{"compound": "Y₄TaN₅ (1 3 0)", "space_group": "I4", "method": "DFT-r2SCAN", "work function φ [eV]": 1.67}
{"compound": "Sr₂Pd₄P₃ (1 1 2)", "space_group": "I4̄m2", "method": "DFT-r2SCAN", "work function φ [eV]": 3.86}
{"compound": "Sc5GaTe4", "space_group": "I4/m", "system": "(310) surface", "method": "r²SCAN+rVV10", "work function φ [eV]": 3.62}
{"compound": "PtAg₈ (1 0 0)", "space_group": "I4/mmm", "method": "DFT-r2SCAN", "work function φ [eV]": 4.18}
{"compound": "SrIrIn₂ (1 7 0)", "space_group": "Cmcm", "method": "DFT-r2SCAN", "work function φ [eV]": 3.03}
{"compound": "Ca2Zn7Ga", "space_group": "P-4m2", "system": "(112) surface", "method": "DFT-r2SCAN", "work function φ [eV]": 3.81}
{"compound": "Zr₂Pd₂Au (0 1 0)", "space_group": "Cmcm", "method": "DFT-r2SCAN", "work function φ [eV]": 4.08}
{"compound": "Fe₃Ni (1 1 3)", "space_group": "Cmmm", "method": "DFT-r2SCAN", "work function φ [eV]": 4.61}
{"compound": "LaZnSn", "space_group": "P63/mmc", "system": "(10-14) surface", "method": "r²SCAN+rVV10", "work function φ [eV]": 3.75}
{"compound": "LaAu₃In₄ (1 1 1)", "space_group": "P4/mmm", "method": "r²SCAN+rVV10", "work function φ [eV]": 4.12}
{"compound": "Mo₂BeB (1 2 0)", "space_group": "Amm2", "method": "DFT-r2SCAN", "work function φ [eV]": 4.28}
{"compound": "Ru₂O₅ (2 0 1̄)", "space_group": "C2/c", "method": "DFT-r2SCAN", "work function φ [eV]": 6.49}
{"compound": "Fe₇Co₂ (112̄0)", "space_group": "P3̄m1", "method": "DFT-r2SCAN", "work function φ [eV]": 4.90}
{"compound": "Zr4NiCu", "space_group": "I422", "system": "(103) surface, no spin", "method": "DFT-r2SCAN", "work function φ [eV]": 3.74}
{"compound": "La3HfO", "space_group": "Pm-3m", "system": "(111) surface", "method": "r²SCAN+rVV10", "work function φ [eV]": 3.43}
{"compound": "Ca5CuPb3", "space_group": "P63/mcm", "system": "(10-12) surface", "method": "DFT-r2SCAN", "work function φ [eV]": 3.24}